Simulation summary

Compound & Space group & Case & Functional & Result & measured \\
\hline
rock-salt AlN(001) & - & 6.1 Å thick film & LDA & conduction band minimum below the vacuum level 1.84 eV & AlN (wurtzite, P63mc): electron affinity = 1.9 eV (298 K) \\
FeB-type HfSi & Pnma & - & RPBE & DOS near EF (about ±0.4 eV) 0.284 states/eV per atom & - \\